LaSi$_{2}$ (space group I4$_{1}$/amd, #141), v$_{La}$–N$_{i}$ pair; DFT (r2SCAN); defect relaxation volume (216-site supercell): 5.5 Å³; separation between the defect atom and its nearest Si neighbour: 1.74 angstrom; distance from the N defect atom to the center of the vacant site: 3.55 angstrom; Bader charge of the N defect atom: -2.25 e
MgO, v$_{O}$–S$_{O}$ pair, lowest-energy structure on the migration pathway; DFT (PBEsol) (remark: not checked against measurements); relaxation volume ΔV$_{rel}$ of the +2 charge state, Fermi energy at the valence band edge: 22.7 Å³; relaxation volume in charge state +2 with the Fermi level at the conduction band minimum: 42.2 Å³
Pd$_{2}$Si (space group P$\bar{6}$2m, #189), He trapped at a vacancy of Pd, minimum-energy Pd position, He coordination: 5 Si + 12 Pd; DFT (r2SCAN) (remark: rough, from a coarse k-mesh); defect relaxation volume: 0.2 Å³
monoclinic HfO$_{2}$ (space group P2$_{1}$/c, #14), Si$_{Hf}$–Mg$_{Hf}$ pair, minimum-energy configuration at every charge state; DD-r2SCAN (remark: not checked against measurements); relaxation volume ΔV$_{rel}$ of the -2 charge state, Fermi energy at the valence band edge: 2.8 Å³; relaxation volume in charge state -2 with the Fermi level at the conduction band minimum: 0.3 Å³; biaxial strain coefficient of the formation energy ((001) plane, tensile strain positive) in charge state -2, Fermi energy at the valence-band maximum: 155 meV/%; dE_f/dε (uniaxial stress ∥ [100], tensile ε > 0, q = -2, E$_{F}$ = E$_{VBM}$): -28 meV/%
beta-SiC, v$_{Si}$–B$_{Si}$ pair, minimum-energy configuration at every charge state; DFT (r2SCAN) (remark: the spin is unsure; the pair may not be bound; not checked against measurements); relaxation volume ΔV$_{rel}$ of the -2 charge state, Fermi energy at the valence band edge: -3.3 Å³; relaxation volume in charge state -2 with the Fermi level at the conduction band minimum: -2.4 Å³; minimum dE_f/dε over defect orientations for biaxial tensile strain in the (001) plane, q = -2, E$_{F}$ at the VBM: 33 meV/%; largest (most positive) strain derivative of the formation energy among defect orientations, (001) biaxial tension, charge state -2, Fermi level at the valence band maximum: 79 meV/%; lowest slope of formation energy vs. tensile strain among defect orientations, uniaxial stress along [110], charge -2, Fermi level at the valence band maximum: 3 meV/%; maximum strain derivative of the defect formation energy over orientations, uniaxial tension along [110], charge state -2, Fermi level at the VBM: 54 meV/%
α-quartz SiO$_{2}$, S$_{O}$–B$_{Si}$ pair, minimum-energy configuration at every charge state; DFT (r2SCAN) (remark: not checked against measurements); Ω$_{rel}$ at q = 0: 11.6 Å³
GaP, v$_{Ga}$–Te$_{P}$ pair, minimum-energy configuration at every charge state; DD-r2SCAN (remark: the spin is unsure; not checked against measurements); Ω$_{rel}$ at q = 0: 4.4 Å³; lowest (most negative or least positive) strain derivative of the formation energy among defect orientations, (001) biaxial tension, q = 0: -59 meV/%; (dE_f/dε_∥)_max over orientations, (001) biaxial strain, tension positive, q = 0: -13 meV/%; strain derivative of the defect formation energy for uniaxial stress along [110] (tensile strain positive), charge state 0, minimum over defect orientations: -45 meV/%; highest slope of formation energy vs. tensile strain among defect orientations, uniaxial stress along [110], charge 0: 0 meV/%
AlN, N$_{i}$–S$_{N}$ pair, minimum-energy configuration at every charge state; hybrid DFT (HSE06) (remark: the pair may not be bound; not checked against measurements); relaxation volume ΔV$_{rel}$ of the +1 charge state, Fermi energy at the valence band edge: 17.9 Å³; relaxation volume in charge state +1 with the Fermi level at the conduction band minimum: 24.9 Å³; biaxial strain coefficient of the formation energy ((001) plane, tensile strain positive) in charge state +1, Fermi energy at the valence-band maximum: -312 meV/%; lowest slope of formation energy vs. tensile strain among defect orientations, uniaxial stress along [100], charge +1, Fermi level at the valence band maximum: -142 meV/%; maximum strain derivative of the defect formation energy over orientations, uniaxial tension along [100], charge state +1, Fermi level at the VBM: -47 meV/%
NiSi (space group Pnma, #62), I$_{i}$ center, metastable kick-out configuration, I on an Si site, neighbours 5 Ni and 4 Si, displaced Si forms an Si-on-Ni antisite, Ni relaxed off-lattice, 0.26 Å from nearest ideal Si site; DFT (r2SCAN) (remark: rough, from a coarse k-mesh); defect relaxation volume: 33.2 Å³
monoclinic ZrO$_{2}$ (space group P2$_{1}$/c, #14), Y$_{Zr}$–C$_{O}$ pair, minimum-energy configuration at every charge state; DD-r2SCAN (remark: not checked against measurements); Ω$_{rel}$ at q = 0: 10.1 Å³
rock-salt TaC (space group Fm-3m), Au on Ta's site; DFT (PBEsol) (remark: not checked against measurements); defect relaxation volume: 3.8 Å³; rate of change of formation energy with (001) in-plane biaxial tensile strain: -136 meV/%; dE_f/dε (uniaxial stress ∥ [100], tensile ε > 0): -58 meV/%
zinc-blende GaAs (space group F-43m), Si on Ga's site next to a vacancy of Ga, in its lowest form at each charge; hybrid DFT (HSE06) (remark: the spin is unsure); Ω$_{rel}$ at q = 0: -16.1 Å³; lowest (most negative or least positive) strain derivative of the formation energy among defect orientations, (001) biaxial tension, q = 0: 48 meV/%; (dE_f/dε_∥)_max over orientations, (001) biaxial strain, tension positive, q = 0: 101 meV/%; strain derivative of the defect formation energy for uniaxial stress along [110] (tensile strain positive), charge state 0, minimum over defect orientations: -7 meV/%; highest slope of formation energy vs. tensile strain among defect orientations, uniaxial stress along [110], charge 0: 59 meV/%